[r²SCAN+SOC] MnAl [Pm-3m]: density of electronic states g(E) within roughly 0.2 eV on either side of the Fermi level = 0.511 states/eV per atom, highest spin magnetic moment among all atomic sites = 3.276 μ_B, largest single-atom μ_orb (magnitude) = 0.013 μ_B; vs measured: MnAl (τ, P4/mmm): ordered moment 1.94 μB (for Mn)
[PET-MAD-S 1.6+D3(BJ) (machine-learned potential)] ordered BiSbSe₀.₅Te₂.₅ [Cm], +3% shear strain between [100] and [010]: E(ε) − E(0) = 2.028 meV/atom, shearing stress (τ) = 0.659 GPa
[GGA-PBEsol] FeCoB2 [Amm2], +2% biaxial strain in the (100) plane: a-axis length = 2.937 angstrom, length of lattice vector b = 2.887 angstrom, unit-cell edge length c = 7.401 angstrom, crystallographic density D_x = 7.217 g/cm3, mean NN distance = 1.969 angstrom, shortest Co–neighbor distance in the first coordination shell = 2.113 angstrom
[r2SCAN meta-GGA] ZrNiGe₄ [P4/mmm], -2% biaxial strain in the (001) plane: V/N = 17.3 A^3/atom
[GGA-PBEsol] Co₂Ge [Pnma], spins ferromagnetic: formation energy per atom = -0.21 eV/atom
[PET-OMat-S (machine-learned potential)] LaPd5Al4 [P4/mmm]: elastic constant C44 = 48.03 GPa, Poisson's ratio (Hill) = 0.354
[GGA-PBEsol] Cu₂MnGa [Fm-3m]: magnetic moment = 0.88 μB/atom
[RPA@r²SCAN] SiTe [P6₃mc]: total energy with respect to the Cmc21 structure = 540.4 meV/atom